Calculated properties

With SevenNet-0 (machine-learned potential), we obtain for CoCrFeO4 (space group Imma) (remark: not the ground state) an energy relative to the composition-weighted average of CoFe2O4 and CoCr2O4 in their Fd-3m forms of 7.686 meV per atom.